Al-site Ta at the [11̄0] symmetric tilt Σ3 (112) grain boundary in CsCl-type NiAl, A = 0.80 nm² per solute / GGA-PBEsol (remark: not checked against measurements) / energy change on moving the solute from a substitutional site in bulk NiAl to the most stable segregation site -0.06 eV